formula, case, method, remark, "highest harmonic wavenumber of the defect's atoms, with the host held [cm-1]", Bader charge of that F [e]
single F-for-O substitution in an amorphous InGaZnO4 model obtained by cooling at 270 K ps⁻¹, "charge -1, as a fluoride ion, with two electrons trapped near it, with F bonded to Ga at 1.95 Å, Zn at 2.25 Å, In at 2.29 Å", r²SCAN, a learned potential made the glass; in a larger cell the conduction band may take its electrons, 372, -0.79